{"compound": "Pd4Ag3", "space_group": "Immm", "method": "r2SCAN meta-GGA", "formation energy [eV/atom]": -0.05}
{"compound": "Bi15InV16O64", "space_group": "I-4m2", "method": "DFT (PBEsol)", "formation energy [eV/atom]": -2.01}
{"compound": "Ba5Si8O21", "space_group": "C2/c", "method": "r2SCAN meta-GGA", "formation energy [eV/atom]": -3.19}
{"compound": "NaCl-type ThGe", "method": "r2SCAN+rVV10", "formation energy [eV/atom]": -0.90}